DFT results

## Ba2(O2)F2 [C2/m]
r2SCAN shifted to the HSE06 gap results
photon energy at which the direct absorption coefficient reaches 1 μm⁻¹: 4.99 eV
theoretical onset–gap separation (E_onset − E_gap): 0.10 eV
photon energy at which the direct absorption coefficient reaches 10 μm⁻¹: 6.51 eV
coefficient of direct absorption for 589 nm light: 0.00 per μm
photovoltaic efficiency limit of a 0.5 μm film from direct optical transitions: 0.0 %

## monoclinic KBC9N3F5 [P2_1/c]
r2SCAN shifted to the HSE06 gap results
photon energy at which the direct absorption coefficient reaches 1 μm⁻¹: 5.46 eV
theoretical onset–gap separation (E_onset − E_gap): 0.11 eV
photon energy at which the direct absorption coefficient reaches 10 μm⁻¹: 5.56 eV
coefficient of direct absorption for 589 nm light: 0.00 per μm
photovoltaic efficiency limit of a 0.5 μm film from direct optical transitions: 0.0 %

## monoclinic Ni(BF4)2 [C2/c]
r2SCAN+U+rVV10 shifted to the HSE06 gap results
photon energy at which the direct absorption coefficient reaches 1 μm⁻¹: 6.49 eV
theoretical onset–gap separation (E_onset − E_gap): 0.03 eV
photon energy at which the direct absorption coefficient reaches 10 μm⁻¹: 7.30 eV
coefficient of direct absorption for 589 nm light: 0.00 per μm
photovoltaic efficiency limit of a 0.5 μm film from direct optical transitions: 0.0 %

## trigonal Ni3Si2O5(OH)4 (nickel silicate hydroxide) [P31m]
r2SCAN+U+rVV10 shifted to the HSE06 gap results
photon energy at which the direct absorption coefficient reaches 1 μm⁻¹: 5.77 eV
theoretical onset–gap separation (E_onset − E_gap): 1.24 eV
photon energy at which the direct absorption coefficient reaches 10 μm⁻¹: 6.26 eV
coefficient of direct absorption for 589 nm light: 0.00 per μm
photovoltaic efficiency limit of a 0.5 μm film from direct optical transitions: 0.0 %

## monoclinic Fr2LiF3 [C2/m]
r2SCAN shifted to the HSE06 gap results
photon energy at which the direct absorption coefficient reaches 1 μm⁻¹: 7.22 eV
theoretical onset–gap separation (E_onset − E_gap): 0.20 eV
photon energy at which the direct absorption coefficient reaches 10 μm⁻¹: 8.31 eV
coefficient of direct absorption for 589 nm light: 0.00 per μm
photovoltaic efficiency limit of a 0.5 μm film from direct optical transitions: 0.0 %

## monoclinic CsCaCuCl4 [P2_1/m]
r2SCAN+rVV10 shifted to the HSE06 gap results
photon energy at which the direct absorption coefficient reaches 1 μm⁻¹: 4.96 eV
theoretical onset–gap separation (E_onset − E_gap): 0.42 eV
photon energy at which the direct absorption coefficient reaches 10 μm⁻¹: 5.79 eV
coefficient of direct absorption for 589 nm light: 0.00 per μm
photovoltaic efficiency limit of a 0.5 μm film from direct optical transitions: 0.0 %

## hexagonal Cs3OsN3 [P6_3/m]
r2SCAN+rVV10 shifted to the HSE06 gap results
photon energy at which the direct absorption coefficient reaches 1 μm⁻¹: 3.44 eV
theoretical onset–gap separation (E_onset − E_gap): 0.22 eV
photon energy at which the direct absorption coefficient reaches 10 μm⁻¹: 4.62 eV
coefficient of direct absorption for 589 nm light: 0.00 per μm
photovoltaic efficiency limit of a 0.5 μm film from direct optical transitions: 1.3 %

## monoclinic Ca2MgMnSe4 [P2/m]
r2SCAN shifted to the HSE06 gap results
photon energy at which the direct absorption coefficient reaches 1 μm⁻¹: 3.48 eV
theoretical onset–gap separation (E_onset − E_gap): 0.62 eV
photon energy at which the direct absorption coefficient reaches 10 μm⁻¹: 4.27 eV
coefficient of direct absorption for 589 nm light: 0.00 per μm
photovoltaic efficiency limit of a 0.5 μm film from direct optical transitions: 2.0 %

## orthorhombic SrCa2WN4 [Pbca]
r2SCAN shifted to the HSE06 gap results
photon energy at which the direct absorption coefficient reaches 1 μm⁻¹: 3.79 eV
theoretical onset–gap separation (E_onset − E_gap): 0.08 eV
photon energy at which the direct absorption coefficient reaches 10 μm⁻¹: 3.95 eV
coefficient of direct absorption for 589 nm light: 0.00 per μm
photovoltaic efficiency limit of a 0.5 μm film from direct optical transitions: 0.3 %

## orthorhombic Na2NiCrF7 [Imma]
r2SCAN+U shifted to the HSE06 gap results
photon energy at which the direct absorption coefficient reaches 1 μm⁻¹: 5.67 eV
theoretical onset–gap separation (E_onset − E_gap): 0.26 eV
photon energy at which the direct absorption coefficient reaches 10 μm⁻¹: 7.78 eV
coefficient of direct absorption for 589 nm light: 0.00 per μm
photovoltaic efficiency limit of a 0.5 μm film from direct optical transitions: 0.0 %

## triclinic C18H10Cl2N2O [P-1]
r2SCAN+rVV10 shifted to the HSE06 gap results
photon energy at which the direct absorption coefficient reaches 1 μm⁻¹: 3.93 eV
theoretical onset–gap separation (E_onset − E_gap): 0.04 eV
photon energy at which the direct absorption coefficient reaches 10 μm⁻¹: 4.14 eV
coefficient of direct absorption for 589 nm light: 0.00 per μm
photovoltaic efficiency limit of a 0.5 μm film from direct optical transitions: 0.1 %

## monoclinic KGa(SeO4)2 [C2/m]
r2SCAN shifted to the HSE06 gap results
photon energy at which the direct absorption coefficient reaches 1 μm⁻¹: 5.54 eV
theoretical onset–gap separation (E_onset − E_gap): 0.50 eV
photon energy at which the direct absorption coefficient reaches 10 μm⁻¹: 6.43 eV
coefficient of direct absorption for 589 nm light: 0.00 per μm
photovoltaic efficiency limit of a 0.5 μm film from direct optical transitions: 0.0 %

## triclinic TaTeO5 [P1]
r2SCAN shifted to the HSE06 gap results
photon energy at which the direct absorption coefficient reaches 1 μm⁻¹: 3.48 eV
theoretical onset–gap separation (E_onset − E_gap): 0.01 eV
photon energy at which the direct absorption coefficient reaches 10 μm⁻¹: 3.70 eV
coefficient of direct absorption for 589 nm light: 0.00 per μm
photovoltaic efficiency limit of a 0.5 μm film from direct optical transitions: 1.4 %

## orthorhombic Tl4PbI6 [Pbam]
r2SCAN+rVV10 shifted to the HSE06 gap results
photon energy at which the direct absorption coefficient reaches 1 μm⁻¹: 3.03 eV
theoretical onset–gap separation (E_onset − E_gap): 0.22 eV
photon energy at which the direct absorption coefficient reaches 10 μm⁻¹: 3.40 eV
coefficient of direct absorption for 589 nm light: 0.00 per μm
photovoltaic efficiency limit of a 0.5 μm film from direct optical transitions: 4.1 %

## monoclinic SrSi7N10 [Pc]
r2SCAN shifted to the HSE06 gap results
photon energy at which the direct absorption coefficient reaches 1 μm⁻¹: 5.94 eV
theoretical onset–gap separation (E_onset − E_gap): 0.61 eV
photon energy at which the direct absorption coefficient reaches 10 μm⁻¹: 6.27 eV
coefficient of direct absorption for 589 nm light: 0.00 per μm
photovoltaic efficiency limit of a 0.5 μm film from direct optical transitions: 0.0 %

## orthorhombic Cu2VO4(OH) [P2_12_12_1]
r2SCAN shifted to the HSE06 gap results
photon energy at which the direct absorption coefficient reaches 1 μm⁻¹: 3.36 eV
theoretical onset–gap separation (E_onset − E_gap): 0.03 eV
photon energy at which the direct absorption coefficient reaches 10 μm⁻¹: 3.76 eV
coefficient of direct absorption for 589 nm light: 0.00 per μm
photovoltaic efficiency limit of a 0.5 μm film from direct optical transitions: 1.8 %

## monoclinic CsAlS3 [Cc]
r2SCAN+rVV10 shifted to the HSE06 gap results
photon energy at which the direct absorption coefficient reaches 1 μm⁻¹: 3.81 eV
theoretical onset–gap separation (E_onset − E_gap): 0.16 eV
photon energy at which the direct absorption coefficient reaches 10 μm⁻¹: 5.59 eV
coefficient of direct absorption for 589 nm light: 0.00 per μm
photovoltaic efficiency limit of a 0.5 μm film from direct optical transitions: 0.2 %

## monoclinic Cs4AuI2Br [P2/m]
r2SCAN+rVV10 shifted to the HSE06 gap results
photon energy at which the direct absorption coefficient reaches 1 μm⁻¹: 4.03 eV
theoretical onset–gap separation (E_onset − E_gap): 0.06 eV
photon energy at which the direct absorption coefficient reaches 10 μm⁻¹: 4.11 eV
coefficient of direct absorption for 589 nm light: 0.00 per μm
photovoltaic efficiency limit of a 0.5 μm film from direct optical transitions: 0.0 %

## hexagonal Li2O2 (lithium peroxide) [P-6m2]
r2SCAN shifted to the HSE06 gap results
photon energy at which the direct absorption coefficient reaches 1 μm⁻¹: 4.60 eV
theoretical onset–gap separation (E_onset − E_gap): 0.68 eV
photon energy at which the direct absorption coefficient reaches 10 μm⁻¹: 8.43 eV
coefficient of direct absorption for 589 nm light: 0.00 per μm
photovoltaic efficiency limit of a 0.5 μm film from direct optical transitions: 0.0 %

## BaCu2P2S6 [P-1]
r2SCAN shifted to the HSE06 gap results
photon energy at which the direct absorption coefficient reaches 1 μm⁻¹: 3.29 eV
theoretical onset–gap separation (E_onset − E_gap): 0.33 eV
photon energy at which the direct absorption coefficient reaches 10 μm⁻¹: 3.72 eV
coefficient of direct absorption for 589 nm light: 0.00 per μm
photovoltaic efficiency limit of a 0.5 μm film from direct optical transitions: 2.3 %

## wurtzite-derived manganese germanium nitride
r2SCAN shifted to the HSE06 gap results
photon energy at which the direct absorption coefficient reaches 1 μm⁻¹: 3.39 eV
theoretical onset–gap separation (E_onset − E_gap): 0.58 eV
photon energy at which the direct absorption coefficient reaches 10 μm⁻¹: 4.17 eV
coefficient of direct absorption for 589 nm light: 0.00 per μm
photovoltaic efficiency limit of a 0.5 μm film from direct optical transitions: 1.6 %

## LiMg2RuH7 [P63/mmc]
r2SCAN shifted to the HSE06 gap results
photon energy at which the direct absorption coefficient reaches 1 μm⁻¹: 4.85 eV
theoretical onset–gap separation (E_onset − E_gap): 0.30 eV
photon energy at which the direct absorption coefficient reaches 10 μm⁻¹: 5.36 eV
coefficient of direct absorption for 589 nm light: 0.00 per μm
photovoltaic efficiency limit of a 0.5 μm film from direct optical transitions: 0.0 %

## monoclinic Sr2PmPaS6 [P2_1/c]
r2SCAN+rVV10 shifted to the HSE06 gap results
remark: 4f levels left out
photon energy at which the direct absorption coefficient reaches 1 μm⁻¹: 3.34 eV
theoretical onset–gap separation (E_onset − E_gap): 0.15 eV
photon energy at which the direct absorption coefficient reaches 10 μm⁻¹: 3.47 eV
coefficient of direct absorption for 589 nm light: 0.00 per μm
photovoltaic efficiency limit of a 0.5 μm film from direct optical transitions: 2.1 %

## monoclinic K2WO2F4 [C2/m]
r2SCAN shifted to the HSE06 gap results
photon energy at which the direct absorption coefficient reaches 1 μm⁻¹: 4.31 eV
theoretical onset–gap separation (E_onset − E_gap): 0.13 eV
photon energy at which the direct absorption coefficient reaches 10 μm⁻¹: 5.85 eV
coefficient of direct absorption for 589 nm light: 0.00 per μm
photovoltaic efficiency limit of a 0.5 μm film from direct optical transitions: 0.0 %

## NaBiMgCl6 [P-31c]
r2SCAN shifted to the HSE06 gap + spin-orbit coupling results
photon energy at which the direct absorption coefficient reaches 1 μm⁻¹: 3.95 eV
theoretical onset–gap separation (E_onset − E_gap): 0.03 eV
photon energy at which the direct absorption coefficient reaches 10 μm⁻¹: 3.95 eV
coefficient of direct absorption for 589 nm light: 0.00 per μm
photovoltaic efficiency limit of a 0.5 μm film from direct optical transitions: 0.0 %

## C8H9NO4S [P-1]
r2SCAN+rVV10 shifted to the HSE06 gap results
photon energy at which the direct absorption coefficient reaches 1 μm⁻¹: 3.91 eV
theoretical onset–gap separation (E_onset − E_gap): 0.14 eV
photon energy at which the direct absorption coefficient reaches 10 μm⁻¹: 3.99 eV
coefficient of direct absorption for 589 nm light: 0.00 per μm
photovoltaic efficiency limit of a 0.5 μm film from direct optical transitions: 0.1 %

## K2TiSi3O9·H2O [P212121]
r2SCAN shifted to the HSE06 gap results
photon energy at which the direct absorption coefficient reaches 1 μm⁻¹: 5.40 eV
theoretical onset–gap separation (E_onset − E_gap): 0.03 eV
photon energy at which the direct absorption coefficient reaches 10 μm⁻¹: 5.47 eV
coefficient of direct absorption for 589 nm light: 0.00 per μm
photovoltaic efficiency limit of a 0.5 μm film from direct optical transitions: 0.0 %

## Li2BiIO6 [R-3]
r2SCAN shifted to the HSE06 gap results
photon energy at which the direct absorption coefficient reaches 1 μm⁻¹: 3.62 eV
theoretical onset–gap separation (E_onset − E_gap): 0.39 eV
photon energy at which the direct absorption coefficient reaches 10 μm⁻¹: 3.88 eV
coefficient of direct absorption for 589 nm light: 0.00 per μm
photovoltaic efficiency limit of a 0.5 μm film from direct optical transitions: 0.7 %

## Fr5H3Br2 [C2/m]
r2SCAN+rVV10 shifted to the HSE06 gap results
photon energy at which the direct absorption coefficient reaches 1 μm⁻¹: 3.65 eV
theoretical onset–gap separation (E_onset − E_gap): 0.20 eV
photon energy at which the direct absorption coefficient reaches 10 μm⁻¹: 4.23 eV
coefficient of direct absorption for 589 nm light: 0.00 per μm
photovoltaic efficiency limit of a 0.5 μm film from direct optical transitions: 0.7 %

## C8H24N4O20P4 [P-1]
r2SCAN+rVV10 shifted to the HSE06 gap results
photon energy at which the direct absorption coefficient reaches 1 μm⁻¹: 7.33 eV
theoretical onset–gap separation (E_onset − E_gap): 0.32 eV
photon energy at which the direct absorption coefficient reaches 10 μm⁻¹: 8.16 eV
coefficient of direct absorption for 589 nm light: 0.00 per μm
photovoltaic efficiency limit of a 0.5 μm film from direct optical transitions: 0.0 %

## monoclinic Na4Sn3S8 [C2/c]
r2SCAN shifted to the HSE06 gap results
photon energy at which the direct absorption coefficient reaches 1 μm⁻¹: 2.92 eV
theoretical onset–gap separation (E_onset − E_gap): 0.23 eV
photon energy at which the direct absorption coefficient reaches 10 μm⁻¹: 3.33 eV
coefficient of direct absorption for 589 nm light: 0.00 per μm
photovoltaic efficiency limit of a 0.5 μm film from direct optical transitions: 5.3 %

## hexagonal Ag3ScF6 [P6_322]
r2SCAN shifted to the HSE06 gap results
photon energy at which the direct absorption coefficient reaches 1 μm⁻¹: 4.27 eV
theoretical onset–gap separation (E_onset − E_gap): 0.62 eV
photon energy at which the direct absorption coefficient reaches 10 μm⁻¹: 6.75 eV
coefficient of direct absorption for 589 nm light: 0.00 per μm
photovoltaic efficiency limit of a 0.5 μm film from direct optical transitions: 0.1 %